1. Sr5Bi2OS (P4/mmm): r2SCAN+SOC (remark: The undoped crystal's own electrons and holes change the coefficient by 10 μV/K or more up to 10¹⁸ per cm³ at 900 K, and the second set's often at heavier doping and lower temperature too. Those values hang on the gap, and on giving electrons and holes the same relaxation time. r2SCAN usually makes a gap too narrow. HSE06 gives these bands a gap of 0.90 eV) intrinsic electrical conductivity divided by the relaxation time at 300 K 1e-06 ×10¹⁸ per Ω m s
2. indium monosulfide (#194): r2SCAN+SOC undoped electrical conductivity over relaxation time along the a axis at 600 K 1.1e-05 ×10¹⁸ per Ω m s, intrinsic c-axis conductivity normalised by the relaxation time τ at 600 K 2.4e-05 ×10¹⁸ per Ω m s